Calculated properties

Compound  System  Method  Remark  Result
amorphous oxide with a metal composition of In:Ga:Zn = 2:3:1  O atom (neighbours Ga at 1.81 Å (which has 4 O), Ga at 1.87 Å (3 O), In at 2.24 Å (5 O); 2.45 Å from the defect) at an O vacancy holding one H (charge +1; as H on metal; the missing O was bonded to 2 In and 1 Ga; nearest metals Ga at 1.7 Å, In at 2.1 Å, In at 3.3 Å, In at 3.5 Å and Ga at 3.6 Å)  r²SCAN  such values missed their lab check; a learned potential made the glass  C_Q(¹⁷O) 5.59 MHz; quadrupolar asymmetry parameter η_Q 0.36
amorphous In-Ga-Zn oxide (In:Ga:Zn = 1:1:2)  O atom (bonded to 4 In; 3.52 Å from the defect) at an O vacancy holding one H (charge +1; as H on metal; the missing O was bonded to 2 In and 2 Zn; nearest metals Zn at 1.9 Å, In at 2.1 Å, In at 2.5 Å, Zn at 3.0 Å and Ga at 3.4 Å)  HSE06 on r²SCAN geometries  such values missed their lab check; a learned potential made the glass  C_Q(¹⁷O) -2.15 MHz
amorphous In-Ga-Zn oxide (In:Ga:Zn = 1:1:4)  O atom (bonded to 2 In and 1 Zn; 2.56 Å from the defect) at an O vacancy holding one H (charge -1; as H on metal; the missing O was bonded to 1 In, 1 Ga and 1 Zn; nearest metals Ga at 2.0 Å, In at 2.1 Å, Zn at 2.4 Å, In at 3.2 Å and Zn at 3.5 Å)  HSE06 on r²SCAN geometries  such values missed their lab check; a learned potential made the glass; it may ionize in a larger cell; metals trap two of the electrons, and in HSE06 such forms are almost never as stable as charge +1  C_Q(¹⁷O) 4.52 MHz
amorphous InGaZnO4 (cooled at 270 K/ps)  O atom (bonded to 1 In, 1 Ga and 1 Zn; 3.82 Å from the defect) at an O vacancy (charge +2; the missing O was bonded to 1 In, 1 Ga and 2 Zn; nearest metals In at 2.2 Å, Ga at 2.4 Å, Zn at 2.4 Å, Zn at 2.5 Å and In at 3.6 Å)  r²SCAN  such values missed their lab check; a learned potential made the glass; the sign means little, as η is near 1  C_Q(¹⁷O) -4.47 MHz; quadrupolar asymmetry parameter η_Q 0.93
a-Ga₂O₃  O atom (bonded to 3 Ga; 2.65 Å from the defect) (the 2nd highest in coupling of 3 such) at an O vacancy holding two H (charge +2; as one H on metal and a hydroxyl; the missing O was bonded to 3 Ga; nearest metals Ga at 1.8 Å, Ga at 1.9 Å, Ga at 2.4 Å, Ga at 3.1 Å and Ga at 3.5 Å)  r²SCAN  such values missed their lab check; a learned potential made the glass  C_Q(¹⁷O) 4.73 MHz; quadrupolar asymmetry parameter η_Q 0.61
amorphous oxide with a metal composition of In:Ga:Zn = 1:2:1  O atom (neighbours Ga at 1.88 Å (which has 4 O), Zn at 2.03 Å (4 O), Zn at 2.05 Å (4 O); 3.58 Å from the defect) at an O vacancy (charge +2; the missing O was bonded to 1 In and 2 Ga; nearest metals In at 1.8 Å, Ga at 2.1 Å, Ga at 2.9 Å, Zn at 3.2 Å and Ga at 3.3 Å)  r²SCAN  such values missed their lab check; a learned potential made the glass  C_Q(¹⁷O) -2.53 MHz; quadrupolar asymmetry parameter η_Q 0.77
amorphous In-Ga-Zn oxide (In:Ga:Zn = 2:2:1)  O atom (bonded to 3 In and 1 Ga; 3.96 Å from the defect) at interstitial H (charge +1; as a hydroxyl; nearest metals In at 2.6 Å, In at 2.8 Å, In at 2.9 Å, In at 3.0 Å and Ga at 3.1 Å)  LAK on r²SCAN geometries  such values missed their lab check; a learned potential made the glass  C_Q(¹⁷O) 3.17 MHz
amorphous oxide with a metal composition of In:Ga:Zn = 2:1:1  O atom (bonded to 1 In, 1 Ga and 1 Zn; 2.96 Å from the defect) at an O vacancy (charge 0; the missing O was bonded to 1 In, 1 Ga and 1 Zn; nearest metals Zn at 1.5 Å, Ga at 1.7 Å, In at 2.1 Å, Ga at 2.9 Å and Zn at 3.5 Å)  r²SCAN  such values missed their lab check; a learned potential made the glass  C_Q(¹⁷O) 4.09 MHz; quadrupolar asymmetry parameter η_Q 0.24
amorphous In-Ga-Zn oxide (In:Ga:Zn = 5:1:3)  O atom (bonded to 3 In and 1 Zn; to 2 In and 1 Zn without the defect; 3.32 Å from the defect) at an O vacancy (charge 0; the missing O was bonded to 4 In; nearest metals In at 1.7 Å, In at 1.9 Å, In at 2.1 Å, In at 2.6 Å and Zn at 3.2 Å)  LAK on r²SCAN geometries  such values missed their lab check; a learned potential made the glass; it may ionize in a larger cell  C_Q(¹⁷O) -2.52 MHz
amorphous indium-zinc oxide (1:3 In:Zn)  O atom (bonded to 1 In and 3 Zn at 1.92 to 2.16 Å), quenched structure 2, no defects  r²SCAN with semicore states  such values missed their lab check; a learned potential made the glass  C_Q(¹⁷O) -1.00 MHz
amorphous oxide with a metal composition of In:Ga:Zn = 3:1:1  O atom (bonded to 3 In; to 4 In without the defect; 2.44 Å from the defect) at an O vacancy holding one H (charge -1; as H on metal; the missing O was bonded to 3 In and 1 Ga; nearest metals Ga at 1.4 Å, In at 2.0 Å, In at 2.5 Å, In at 3.6 Å and Ga at 3.9 Å)  r²SCAN  such values missed their lab check; a learned potential made the glass; metals trap two of the electrons, and in HSE06 such forms are almost never as stable as charge +1  C_Q(¹⁷O) 1.97 MHz; quadrupolar asymmetry parameter η_Q 0.38
amorphous In-Ga-Zn oxide (In:Ga:Zn = 3:1:2)  O atom (bonded to 2 In and 2 Zn at 1.89 to 2.40 Å), defect-free, quenched sample 7  r²SCAN  such values missed their lab check; a learned potential made the glass  C_Q(¹⁷O) -2.36 MHz; quadrupolar asymmetry parameter η_Q 0.08
amorphous indium-gallium oxide (2:1 In:Ga)  O atom (bonded to 3 In; 3.29 Å from the defect) at interstitial H (charge -1; as H on metal; nearest metals Ga at 1.5 Å, Ga at 2.6 Å, Ga at 2.9 Å, In at 2.9 Å and In at 3.3 Å)  r²SCAN  such values missed their lab check; a learned potential made the glass; usually not the lowest form at this charge; includes a lasting rearrangement of the glass  C_Q(¹⁷O) 3.73 MHz; quadrupolar asymmetry parameter η_Q 0.23
amorphous indium-zinc oxide (1:2 In:Zn)  O atom (bonded to 2 In and 2 Zn; to 1 In and 3 Zn without the defect; 2.27 Å from the defect) at an O vacancy (charge +2; the missing O was bonded to 4 In; nearest metals In at 2.1 Å, In at 2.2 Å, In at 2.4 Å, In at 2.8 Å and Zn at 3.0 Å)  r²SCAN  such values missed their lab check; a learned potential made the glass; includes a lasting rearrangement of the glass  C_Q(¹⁷O) 3.04 MHz; quadrupolar asymmetry parameter η_Q 0.23
amorphous indium-gallium oxide (3:1 In:Ga)  O atom (bonded to 1 In and 2 Ga; 2.74 Å from the defect) at an O vacancy holding two H (charge +2; as one H on metal and a hydroxyl; the missing O was bonded to 1 In and 2 Ga; nearest metals In at 1.8 Å, Ga at 1.8 Å, Ga at 2.7 Å, Ga at 2.9 Å and Ga at 3.5 Å)  LAK on r²SCAN geometries  such values missed their lab check; a learned potential made the glass  C_Q(¹⁷O) 4.59 MHz
amorphous indium-zinc oxide (1:5 In:Zn)  O atom (bonded to 4 Zn; 3.51 Å from the defect) at an O vacancy (charge 0; the missing O was bonded to 4 Zn; nearest metals Zn at 1.7 Å, Zn at 1.9 Å, Zn at 2.1 Å, Zn at 2.8 Å and Zn at 2.9 Å)  HSE06 on r²SCAN geometries  such values missed their lab check; a learned potential made the glass; it may ionize in a larger cell; the sign means little, as η is near 1  C_Q(¹⁷O) -2.37 MHz
amorphous oxide with a metal composition of In:Ga:Zn = 4:1:1  O atom (bonded to 4 In at 2.11 to 2.31 Å), quenched structure 2, no defects  HSE06 on r²SCAN geometries  such values missed their lab check; a learned potential made the glass  C_Q(¹⁷O) -2.37 MHz
amorphous indium-gallium oxide (1:1 In:Ga)  O atom (bonded to 2 In and 2 Ga; to 1 In and 2 Ga without the defect; 2.53 Å from the defect) at interstitial H (charge -1; as H on metal; nearest metals In at 1.8 Å, Ga at 2.3 Å, Ga at 2.9 Å, In at 3.0 Å and Ga at 3.2 Å)  r²SCAN  such values missed their lab check; a learned potential made the glass; usually not the lowest form at this charge  C_Q(¹⁷O) 2.51 MHz; quadrupolar asymmetry parameter η_Q 0.25
a-In₂O₃  O atom (bonded to 4 In at 2.12 to 2.26 Å), quenched structure 4, no defects  HSE06 on r²SCAN geometries  such values missed their lab check; a learned potential made the glass  C_Q(¹⁷O) 1.51 MHz
amorphous Ga-Zn oxide (Ga:Zn = 1:5)  O atom (bonded to 1 Ga and 2 Zn; 3.91 Å from the defect) at an O vacancy (charge +2; the missing O was bonded to 1 Ga and 2 Zn; nearest metals Zn at 2.0 Å, Ga at 2.0 Å, Zn at 2.5 Å, Zn at 3.2 Å and Ga at 3.2 Å)  HSE06 on r²SCAN geometries  such values missed their lab check; a learned potential made the glass  C_Q(¹⁷O) 4.16 MHz
amorphous oxide with a metal composition of In:Ga:Zn = 10:1:1  O atom (bonded to 3 In; to 4 In without the defect; 1.43 Å from the defect) at interstitial H (charge +1; as a hydroxyl; nearest metals In at 2.5 Å, In at 2.6 Å, In at 2.8 Å, In at 2.9 Å and In at 2.9 Å)  LAK on r²SCAN geometries  such values missed their lab check; a learned potential made the glass; the structure isn't a minimum in HSE06; includes a lasting rearrangement of the glass  C_Q(¹⁷O) -2.05 MHz
amorphous oxide with a metal composition of In:Ga:Zn = 2:1:2  O atom (bonded to 4 In at 2.12 to 2.17 Å), quenched structure 3, no defects  r²SCAN with semicore states  such values missed their lab check; a learned potential made the glass  C_Q(¹⁷O) 1.09 MHz
amorphous indium-zinc oxide (5:1 In:Zn)  O atom (bonded to 4 In and 1 Zn; 2.96 Å from the defect) at interstitial H (charge +1; as a hydroxyl; nearest metals In at 2.4 Å, Zn at 2.5 Å, In at 2.6 Å, Zn at 2.9 Å and In at 3.2 Å)  HSE06 on r²SCAN geometries  such values missed their lab check; a learned potential made the glass  C_Q(¹⁷O) 1.06 MHz
amorphous indium-gallium oxide (1:2 In:Ga)  O atom (bonded to 1 In and 2 Ga; 3.52 Å from the defect) at an O vacancy holding one H (charge +1; as H on metal; the missing O was bonded to 4 In; nearest metals In at 2.1 Å, In at 2.2 Å, In at 2.3 Å, Ga at 3.3 Å and In at 3.6 Å)  LAK on r²SCAN geometries  such values missed their lab check; a learned potential made the glass  C_Q(¹⁷O) 5.89 MHz
amorphous oxide with a metal composition of In:Ga:Zn = 5:1:6  O atom (bonded to 3 In; to 2 In and 2 Zn without the defect; 3.49 Å from the defect) at interstitial H (charge -1; as a hydroxyl; nearest metals Zn at 2.3 Å, Zn at 2.3 Å, Zn at 2.5 Å, In at 2.6 Å and Ga at 2.7 Å)  LAK on r²SCAN geometries  such values missed their lab check; a learned potential made the glass; it may ionize in a larger cell; metals trap two of the electrons, and in HSE06 such forms are almost never as stable as charge +1; includes a lasting rearrangement of the glass  C_Q(¹⁷O) 3.72 MHz
amorphous In-Ga-Zn oxide (In:Ga:Zn = 1:3:2)  O atom (bonded to 1 In, 1 Ga and 1 Zn; 3.83 Å from the defect) at interstitial H (charge +1; as a hydroxyl; nearest metals Zn at 2.4 Å, Zn at 2.5 Å, Ga at 2.6 Å, Zn at 2.7 Å and In at 2.7 Å)  r²SCAN  such values missed their lab check; a learned potential made the glass  C_Q(¹⁷O) 5.31 MHz; quadrupolar asymmetry parameter η_Q 0.22
amorphous In-Ga oxide (In:Ga = 1:5)  O atom (bonded to 3 Ga at 1.85 to 1.98 Å) (the lower in coupling of 2 such), defect-free, quenched sample 1  HSE06 on r²SCAN geometries  such values missed their lab check; a learned potential made the glass  C_Q(¹⁷O) 5.07 MHz
amorphous gallium-zinc oxide (1:2 Ga:Zn)  O atom (bonded to 2 Ga and 2 Zn; to 2 Ga and 1 Zn without the defect; 3.73 Å from the defect) at interstitial H (charge +1; as a hydroxyl; nearest metals Zn at 2.5 Å, Zn at 2.5 Å, Zn at 2.5 Å, Zn at 2.9 Å and Ga at 2.9 Å)  LAK on r²SCAN geometries  such values missed their lab check; a learned potential made the glass; the sign means little, as η is near 1  C_Q(¹⁷O) -1.63 MHz
amorphous oxide with a metal composition of In:Ga:Zn = 3:2:1  O atom (bonded to 2 In and 1 Ga; to 2 In, 1 Ga and 1 Zn without the defect; 2.47 Å from the defect) at an O vacancy holding one H (charge -1; as H on metal; the missing O was bonded to 3 In and 1 Ga; nearest metals Ga at 2.0 Å, In at 2.3 Å, In at 2.3 Å, In at 2.8 Å and Zn at 3.5 Å)  HSE06 on r²SCAN geometries  such values missed their lab check; a learned potential made the glass; it may ionize in a larger cell; metals trap two of the electrons, and in HSE06 such forms are almost never as stable as charge +1; includes a lasting rearrangement of the glass  C_Q(¹⁷O) 5.25 MHz
amorphous oxide with a metal composition of In:Ga:Zn = 4:2:3  O atom (bonded to 4 In; 3.23 Å from the defect) at an O vacancy (charge +2; the missing O was bonded to 2 In, 1 Ga and 1 Zn; nearest metals Zn at 2.0 Å, In at 2.3 Å, In at 2.4 Å, Ga at 2.5 Å and Ga at 2.7 Å)  HSE06 on r²SCAN geometries  such values missed their lab check; a learned potential made the glass  C_Q(¹⁷O) 3.70 MHz